DFT results

crystal, case, functional, remark, log10 of the uptake rate on W(110) over that on Si3N4 (350 °C)
clean W(110) vs. a-Si3N4 bearing 4.3 NH2/nm² and 4.3 NH/nm², "initial uptake of trichloro(cyclopentadienyl)hafnium after the inhibitor bis(dimethylamino)dimethylsilane (100 Pa; a full layer wherever it stays), P_prec = 10 Pa", transition-state theory on rev-vdW-DF2//r2SCAN+rVV10 (no better than guessing on published processes), "this method missed its lab check on sticking probabilities; first steps on ideal surfaces, not a film's selectivity; one patch of a glass that a learned potential made; the slab has a lower form; this approach missed its lab check on selectivity; uptake on W(110) may be too high", -10.6